Calculated properties

When Na2LiAgSe2 in Ibam is calculated with r²SCAN, the number of 4d electrons per silver atom in filled states is 9.9, the centroid of the occupied Ag 4d PDOS (E_VBM = 0) is -3.65 eV, the number of 4p electrons per selenium atom in filled states is 5.2 and the centroid of the occupied Se 4p PDOS (E_VBM = 0) is -1.97 eV.
We ran r²SCAN+rVV10 on orthorhombic Fr₂TeS₂ in Cmc2₁, #36 and found that its hole effective mass along a is 3.1 m0, its hole eff. mass (c direction) is 3.2 m0 and its b-axis hole effective mass is 6.5 m0.